At the PBEsol on r2SCAN geometries level, an Au_Si center in Ni3Si (space group Pm-3m, #221) (Δμi ≤ 0 and vacancy E_f ≥ 0 as the only bounds on the rich limits, no limits from other compounds) (remark: not checked against measurements) shows a defect formation energy of dissolved Au, Ni-rich chemical potentials, bulk Au reference of 1.17 eV and a defect formation energy of dissolved Au, Si-rich chemical potentials, bulk Au reference of 3.29 eV.
According to hybrid DFT (HSE06), Mg on Zr's site next to a vacancy of O in monoclinic ZrO2 (space group P21/c) (charge +1, spin 1/2, on the O site with 3 Zr at a mean 2.09 Å, about C1 symmetry, nucleus: Zr with 7 O at 2.05 to 2.31 Å, 2.31 Å from the atom with the most spin) (remark: this charge is never the stable one; the isotropic part lacks core polarization) has a Zr-91 spin-dipolar hyperfine constant A_dip (A∥ = A_iso + 2A_dip) of -0.30 MHz.